Calculated properties

formula & symmetry & theory & computed band-gap energy [eV] \\
\hline
TlRbI$_{2}$Br$_{2}$ & I4mm, No. 107 & HSE06 & 2.86 \\
AlGaTe$_{4}$ & Cm, No. 8 & HSE06+D3 & 0.15 \\